When orthorhombic YSnSbO6 (space group Pna2_1, #33) is calculated with r2SCAN, the heat of formation is -2.4 eV/atom.
We ran r2SCAN on Ag3PSe4 (space group Pmn21) and found that its heat of formation is -0.2 eV/atom.
When Cs3As2Cl9 (space group R3m) is calculated with r2SCAN+rVV10, the heat of formation is -1.6 eV/atom.
We ran r2SCAN on rock-salt ZnO (space group Fm-3m) and found that its heat of formation is -1.5 eV/atom. When ZnO (wurtzite, P63mc) is measured, the formation enthalpy is -83.2 kcal/mol.
When tetragonal AcOI (space group P4/nmm, #129) is calculated with r2SCAN+D4, the heat of formation is -3.1 eV/atom.
When hexagonal Y2O2S (space group P-3m1, #164) is calculated with r2SCAN, the heat of formation is -3.5 eV/atom.
When double perovskite Sr2YTaO6 is calculated with r2SCAN, the heat of formation is -3.5 eV/atom.
We ran r2SCAN+rVV10 on orthorhombic ZrTeI (space group Pmmn, #59) and found that its heat of formation is -1.1 eV/atom.
When rhombohedral ZnSiAs2 (space group R3m, #160) is calculated with r2SCAN, the heat of formation is -0.2 eV/atom. When ZnSiAs2 (I-42d) is measured, the formation enthalpy is -92.9 kJ/mol.
When tetragonal Tl2Cu3AlSe4 (space group P4_2/mcm, #132) is calculated with r2SCAN+rVV10, the heat of formation is -0.5 eV/atom.
When rock-salt YS is calculated with PBE, the heat of formation is -2.0 eV/atom.
We ran r2SCAN+D4 on tetragonal NbON (space group P4/nmm, #129) and found that its heat of formation is -1.8 eV/atom.
When β-WB (space group Cmcm, #63) is calculated with r2SCAN, the heat of formation is -0.4 eV/atom. Experimentally, WB (α, tetragonal Bg α-MoB-type, I41/amd) has a formation enthalpy of -63 kJ/mol (298 K).
We ran r2SCAN on orthorhombic Y2AcPd (space group Pnma, #62) and found that its heat of formation is -0.4 eV/atom.
We ran PBE on tetragonal Ni2Pt3Be3 (space group P4/mmm, #123) and found that its heat of formation is -0.4 eV/atom.
When trigonal PbMg2I6 (space group P-3m1, #164) is calculated with r2SCAN+rVV10, the heat of formation is -1.0 eV/atom.
We ran r2SCAN on monoclinic Pr2YPt2 (space group C2/m, #12) and found that its heat of formation is -1.0 eV/atom.
We ran r2SCAN on rhombohedral K2TiTeO6 (space group R3, #146) and found that its heat of formation is -2.1 eV/atom.
We ran r2SCAN+rVV10 on triclinic BeNiF6 (space group P-1, #2) and found that its heat of formation is -2.3 eV/atom.
We ran r2SCAN+rVV10 on monoclinic Hg3SiO5 (space group P2_1/m, #11) and found that its heat of formation is -1.3 eV/atom.
We ran r2SCAN on monoclinic VNi2Pd4Pt3 (space group Pm, #6) and found that its heat of formation is -0.2 eV/atom.
We ran PBE on Li2ThSn (space group Fm-3m) and found that its heat of formation is -0.2 eV/atom.
When orthorhombic GaI (space group Cmcm, #63) is calculated with HSE06+D3, the heat of formation is -0.3 eV/atom.
When triclinic Cu2Al2HTe4 (space group P1, #1) is calculated with r2SCAN, the heat of formation is -0.2 eV/atom.